Formula, Space group, Case, Method, Remark, Result
ordered In0.5Ga0.5S0.5Se0.5, R3m, "2D slab, 1L", PBE+D3(BJ), -, cleaving energy 0.3 J/m2
BiSbSeTe2, R3m, "2D slab, 2 layers thick", LDA, doubtful, electron affinity (EA) 4.8 eV